Computed values

Within r²SCAN+D3(BJ), As2S2Se [R-3m, No. 166] (at the lattice parameters of Sb2S2Se) is found to have a frequency of the lowest Γ-point optical mode (negative values denote imaginary frequencies) of -153.7 cm^-1.
Within DFT (r2SCAN), MgZnPb2As4 (magnesium zinc lead arsenide) [I-4, No. 82] (+2.4% uniaxial strain parallel to [100]) is found to have a frequency of the lowest Γ-point optical mode (negative values denote imaginary frequencies) of 48.99 cm^-1.
the Mg-Y-Au-Ga compound MgYAu2Ga2 [P-3m1, No. 164] was studied in PET-OMat-S (machine-learned potential), where its frequency of the lowest Γ-point optical mode (negative values denote imaginary frequencies) equals 24.25 cm^-1.
Within SevenNet-l3i5 (machine-learned potential), O2SiV [R-3m, No. 166] is found to have a frequency of the lowest Γ-point optical mode (negative values denote imaginary frequencies) of 240.2 cm^-1.
Within PET-MAD-S 1.6 (machine-learned potential), B2 cobalt monoaluminide (+1.2% [110]/[001] shear strain) is found to have a frequency of the lowest Γ-point optical mode (negative values denote imaginary frequencies) of 346.2 cm^-1.
As3SbSe2Te4 [R3m, No. 160] was studied in r²SCAN+D3(BJ), where its frequency of the lowest Γ-point optical mode (negative values denote imaginary frequencies) equals -55.91 cm^-1.
Ti4ZrN4 (titanium zirconium nitride) [I4/m, No. 87] was studied in DFT (r2SCAN), where its frequency of the lowest Γ-point optical mode (negative values denote imaginary frequencies) equals 184.9 cm^-1.
ZrNbAs (zirconium niobium arsenide) [I4/mmm, No. 139] was studied in DFT (r2SCAN), where its frequency of the lowest Γ-point optical mode (negative values denote imaginary frequencies) equals 110.5 cm^-1.
Within vdW-DF-cx, mercuric tungstate [I41/a, No. 88] is found to have a frequency of the lowest Γ-point optical mode (negative values denote imaginary frequencies) of 57.65 cm^-1.
Within rVV10, ScGeTe3 [P-31m] is found to have a frequency of the lowest Γ-point optical mode (negative values denote imaginary frequencies) of 52.40 cm^-1.
Fr2TlGaCl6 [Fm-3m] (on the lattice of Fr2TlInCl6) was studied in DFT (PBEsol), where its frequency of the lowest Γ-point optical mode (negative values denote imaginary frequencies) equals 14.78 cm^-1, its relative permittivity ε_r (electronic contribution, averaged over directions) equals 3.453, its zero-frequency electronic refractive index (directional average) equals 1.858 and its n_e − n_o equals 0.000.
the Mo-Mn-Fe-Al compound MoMnFeAl [P4mm, No. 99] was studied in HSEsol, where its frequency of the lowest Γ-point optical mode (negative values denote imaginary frequencies) equals 175.6 cm^-1.
Within hybrid DFT (HSE06), As2Cs2Ga2O [C2/m, No. 12] is found to have a frequency of the lowest Γ-point optical mode (negative values denote imaginary frequencies) of 46.44 cm^-1.
Pd3S2 [R32] was studied in DFT (r2SCAN), where its frequency of the lowest Γ-point optical mode (negative values denote imaginary frequencies) equals 114.5 cm^-1.
Within PET-MAD-S 1.6 (machine-learned potential), Ca3AlN3 (calcium aluminum nitride) [P4/mmm, No. 123] is found to have a frequency of the lowest Γ-point optical mode (negative values denote imaginary frequencies) of 121.0 cm^-1.
Within DFT (PBEsol), the Lu-Au compound LuAu5 [F-43m, No. 216] is found to have a frequency of the lowest Γ-point optical mode (negative values denote imaginary frequencies) of -27.48 cm^-1.